{"compound": "monoclinic Y₆PSb₅", "space_group": "C2/m", "method": "TM", "remark": "doubtful: it includes the strain energy of another functional's geometry", "formation energy per atom [eV per atom]": -1.27}
{"compound": "PdGaO2", "space_group": "R-3m", "system": "(11-20) surface, 8.8 Å film", "method": "HSE06 hybrid DFT", "calculated E_gap [eV]": 0.00}
{"compound": "trigonal Ba₃MgTaNbO₉", "space_group": "P3m1", "method": "evGW@r2SCAN", "calculated widest DOS gap near the Fermi level EF [eV]": 5.252, "calculated highest occupied to lowest unoccupied eigenvalue gap [eV]": 5.252}
{"compound": "Zr2W2C3", "space_group": "R-3m", "system": "(11-20) surface, 4.7 Å film", "method": "PET-OMat-S (machine-learned potential)", "E_surf [J/m2]": 2.86}
{"compound": "triclinic SrCl₄ (100)", "space_group": "P1̄", "system": "20.3-Å-thick slab", "method": "PBEsol+D3(BJ)", "ionization potential (IP) [eV]": 7.25}
{"compound": "rhombohedral AuCu₅Sn₆ (112̄0)", "space_group": "R3̄", "system": "10.8-Å-thick slab", "method": "HSE06 hybrid DFT", "work function Φ [eV]": 4.43}
{"compound": "tetragonal Cu₃AsSe₄", "space_group": "I4̄2m", "system": "antimony-on-selenium substitution (SbSe), on 1 of 16 sublattice sites", "method": "r2SCAN+SOC", "D(E) averaged from about 0.4 eV below to about 0.4 eV above EF [states/eV per atom]": 0.360}
{"compound": "orthorhombic Nb₃Ru (100)", "space_group": "Immm", "system": "9.6-Å-thick slab", "method": "r2SCAN meta-GGA", "work function Φ [eV]": 4.02}